First-principles data

tetragonal ordered MgAgAs<sub>0.5</sub>P<sub>0.5</sub> in P4/nmm, 2/2 superlattice by r²SCAN+D3(BJ) → formation enthalpy -0.35 eV atom⁻¹
orthorhombic ordered CaAlGaSn<sub>0.5</sub>Ge<sub>0.5</sub> in Cmm2, 2/2 superlattice by vdW-DF2 → formation enthalpy -0.25 eV atom⁻¹
Os2MnCoSn8 in P42_12, 2 + 2 superlattice by PBEsol+DMFT → maximum dynamically screened moment of a d shell in the paramagnetic state 2.922 μB, largest instantaneous d-shell moment m<sub>inst</sub> 3.187 μB
GePbC in I41md by r2SCAN meta-GGA → computed bandgap 0.00 eV
TiCoNiAl2 in Pm, 1 + 1 superlattice by GGA-PBEsol → magnetization M 0.09 μB per atom
KInO2 in P63/mmc by DFT-LDA (remark: doubtful) → hole effective mass (harmonic mean over directions) 1.611 m₀
LaPtGe2 in Cmcm by GGA-PBEsol → density of states within about 0.4 eV of the Fermi energy 0.377 states/eV per atom
trigonal TiTa in P-3m1, 4/4 superlattice by vdW-DF-C09 → average volume per atom 17.4 Å³ per atom